C3 N2 Ti8 (C2/m, no. 12); DFT-r2SCAN; formation energy from the elements -1.18 eV/atom
Be1 Cl32 Mg3 Tl24 (Pm3̄m, no. 221); HSEsol; net spin moment 0.00 Bohr magnetons per atom
Fe2 Ni3 (C2/m, no. 12); DFT-r2SCAN; volume per atom 11.0 Å³/atom
Al1 O5 Sr1 Ta1 (C2/c, no. 15); G0W0 with the Bethe-Salpeter equation (from r2SCAN) (remark: estimated for the indirect exciton, with the direct one at 5.26 eV); calculated optical gap E_opt from G_0W_0 plus the Bethe-Salpeter equation 5.12 eV
Ge1 Mg2 P4 Sn1(1 0 3) slab (I4̄, no. 82); DFT-r2SCAN; γ_surf 0.88 J/m²
Bi7 Ge8 Hg1 Te20 (P3m1, no. 156), no spin; r2SCAN+D4; density 7.07 g/cc; electronic density of states at the Fermi level N(EF) 0.373 per eV per atom
La20Ag3CuS32 (I-4); r2SCANh; formation energy from the elements -2.29 eV/atom
Nb1 Se4 Zr1(0 0 1) slab (P2/m, no. 10); r2SCAN+rVV10; γ_surf 0.19 J/m²
Na3ScBr6 (P-31c); an optimally tuned hybrid (PBE-based); SR exact-exchange weight from optimal tuning 50.8 %; mean-square spread of the Wannier orbital chosen for optimal tuning 1.71 Å²
V36C23P (Pmm2), no spin; DFT-r2SCAN; formation energy from the elements -0.60 eV/atom
Co3 Sc2 Si5(0 0 1) slab (C2/c, no. 15); RPBE; E_ads(O) from RPBE -0.96 eV; E_ads(C) from RPBE 1.78 eV; RPBE adsorption energy of C relative to that of O 2.746 eV
Hf2 O12 Rb1 Sb3 (R3̄c, no. 167); DFT-r2SCAN; electronic dielectric permittivity εel (r2SCAN meta-GGA) 3.11